Simulation summary

According to DFT (r2SCAN), an In atom (bonded to 4 O and 1 H; to 5 O without the defect; 1.86 Å from the defect) at an O vacancy holding one H (charge +1; as H on metal; the missing O was bonded to 1 In and 2 Zn; nearest metals Zn at 1.8 Å, In at 2.2 Å, Zn at 2.9 Å, Ga at 3.1 Å and Ga at 3.2 Å) in InGaZnO4 in a low-density amorphous state at 5.24 g/cm³ (remark: not checked against measurements; a learned potential made the glass; without the cell's charged background, about 0.2 eV higher per unit of positive charge; with the core hole its sign may differ) has an initial-state In 1s binding-energy shift (relative to its element's mean in the defect-free film) of 0.45 eV and an initial-state In 1s binding-energy shift (relative to the same atom without the defect) of 0.31 eV.